DFT results

Q: What does r2SCAN meta-GGA give for the interstitial-substitutional C-Cl pair, with Cl replacing Ru and displaced from the ideal lattice site, in Ru (P6_3/mmc) (supercell of 96 sites, d(C–Cl) = 3.51 Å, no host neighbors in common, CN(C–Ru) = 6, CN(Cl–Ru) = 3) (remark: not checked against measurements; may include binding to the vacancy beside Cl; the interaction reaches far, so further shells and periodic images may matter)?
A: The binding energy (positive for attraction) is 0.258 eV.

Task: estimate the r2SCAN meta-GGA result for the substitutional Cu-S pair (both on Mo sites) in Mo (Im-3m) (108-site cell, d = 2.96 Å (sites 2.73 Å apart), no host neighbours in common) (remark: this method missed its lab check on indium's pairs in Cu and Ag).
Answer: binding energy (positive for attraction) 0.117 eV